Computed values

Rb2SrBe2H8 [R-3m] by r2SCAN+rVV10 => valence-band hole effective mass within the ab plane 3.9 m_0, m_h* (∥ c) 2.2 m_0